First-principles data

When In substituting for Al in CaMgPt2Al2 [P-3m1] (1 in 12) is calculated with WC, the DOS within ~0.4 eV of EF is 0.370 states/eV per atom.
We ran PBEsol on Cr substituting for Ta in Ta3Sn [Pm-3n] (1 in 24) and found that its substitutional energy is 0.56 eV.
When the (100) surface of AcZnPO [P4/nmm, #129] (thickness t = 14.3 Å) is calculated with SevenNet-l3i5 (machine-learned potential), the surface energy γ is 0.81 J m-2.
We ran r²SCAN+SOC on substitutional Ta on the Ti site in Ni3Sn-type Ti3In (on 1 of 18 sublattice sites) and found that its DOS within ~0.4 eV of EF is 1.058 states/eV per atom.
When the (11-20) surface of CdInSbS [R3m, #160] (thickness t = 8.8 Å) is calculated with PBEsol, the EA is 3.96 eV.
We ran PBEsol on substitutional Cd on the Ga site in Ti4NiGaN2 [P-6m2, #187] (on 1 of 4 sublattice sites) and found that its DOS within ~0.4 eV of EF is 0.662 states/eV per atom.
We ran PBEsol+D3(BJ) on the (010) surface of CdZn2S3 [Cc] (17.6 Å film) and found that its calculated band gap is 1.79 eV.
We ran SCAN on a neutral vacant Na site in NaLi4NBr2 [R-3m, #166] (supercell size: 32 atoms) (remark: doubtful: the moment doesn't fit the electron count, so bands are partly filled on this k-mesh) and found that its net μ_spin per cell is 0.778 μB and its largest atomic spin magnetic moment is 0.158 μB.
When substitutional Cu on the Pd site (4-fold site) in La2Pd3AgP4 [C222, #21] (on 1 of 9 sublattice sites) is calculated with HSE06, the DOS within ~0.4 eV of EF is 0.251 states/eV per atom.
When LaZn3Ge [Fmm2] is calculated with MACE-MPA-0 (machine-learned potential), the cell volume per atom is 19.9 Å3/atom.
We ran r²SCAN+SOC on the (001) surface of gallium monoxide [P41212, #92] (thickness t = 13.5 Å) and found that its surface energy γ is 1.76 J m-2.
We ran r²SCAN on the (11-20) surface of Sc2SnN [R-3m, #166] (thickness t = 6.5 Å) and found that its DOS within ~0.2 eV of EF is 0.596 states/eV per atom.
When the (010) surface of Cd4HgSeTe4 [Cm, #8] (thickness t = 4.5 Å) is calculated with r²SCAN+SOC (remark: doubtful: it includes the strain energy of another functional's geometry), the surface energy γ is 0.22 J m-2.
We ran HSE12s on substitutional Hf on the Zr site (site 2 of 2) in Zr3V2C5 [R-3m, #166] (on 1 of 12 sublattice sites) (remark: doubtful: the cells may differ in a second way, such as a distortion that only some of them made, so their differences needn't come from the stated change) and found that its DOS within ~0.4 eV of EF is 0.156 states/eV per atom.
We ran LDA on substitutional Cl on the Te site (site 1 of 4) in ZrSeTe [Cm, #8] (on 1 of 12 sublattice sites) and found that its DOS within ~0.4 eV of EF is 0.308 states/eV per atom.
When Rb2SrZn2Se3S [Cm, #8] is calculated with r²SCAN, the formation enthalpy is -1.40 eV atom⁻¹.